Calculated properties

1. B₄CoGa₃O₁₂ (P1̄): r2SCAN net magnetization 0.00 μB per atom
2. BiLuMg₂O₆ (P1̄): r2SCAN net magnetization 0.00 μB per atom
3. Ag3S2O7 (P-1): r2SCAN net magnetization 0.00 μB per atom
4. HgSSeZn (R3m): HSE06+D3 net magnetization 0.00 μB per atom
5. BGdMgO₄ (P2₁/c): r2SCAN net magnetization 0.00 μB per atom
6. Co₃Ge (Fm3̄m): r2SCAN net magnetization 1.11 μB per atom
7. NbSi₂Ta₃ (Cmmm): r2SCAN net magnetization 0.00 μB per atom
8. C₂NTaTcW (Pmm2): r2SCAN net magnetization 0.00 μB per atom